DFT results

BEEF-vdW predicts that a (110)-oriented AgCu5 surface in No. 38 (d_slab = 6.7 Å) has a workfunction of 4.5 eV.
r2SCAN+rVV10 gives Hf3SnTe4 in No. 107 a volumetric mass density of 9.155 g/cm3, a mean distance to the closest neighbouring atom of 2.944 Å, a lattice parameter a of 5.330 Å, a unit cell dimension c of 14.87 Å, an average distance between Hf and its 9 nearest neighbours of 3.063 Å and an average distance between Sn and its 9 nearest neighbours of 3.057 Å.
DFT (r2SCAN) gives a (11-20)-oriented C2InNb4Ni surface in No. 187 (d_slab = 4.7 Å) (remark: doubtful) an electronic DOS in a window of about ±0.2 eV centered on the Fermi energy of 0.495 states/eV per atom.
SOGGA11 gives a neutral Cu antisite on the In site (Cu(In)) in Cu3InO2 in No. 49 (24-atom host supercell) an electronic DOS in a window of about ±0.4 eV centered on the Fermi energy of 0.217 states/eV per atom.
DFT (r2SCAN) predicts that GdAlH6 in R-3m has an average volume per atom of 9 Å^3/atom.
DFT (r2SCAN) gives Ta3VCr7Al in P3m1 an electronic DOS in a window of about ±0.4 eV centered on the Fermi energy of 0.753 states/eV per atom.
DFT (r2SCAN) gives substitutional Zr on the Hf site (Zr(Hf)) in Hf2LaNaO6 in No. 44 (1/8 substitution) (remark: doubtful) a substitutional energy of 0.3 eV.
DFT (r2SCAN) gives Mo4Nb2W3 in No. 164 a lattice parameter a of 4.492 Å, a unit cell dimension c of 8.329 Å, a volumetric mass density of 12.79 g/cm3, a mean distance to the closest neighbouring atom of 2.735 Å and a minimum nearest-neighbour distance of 2.712 Å.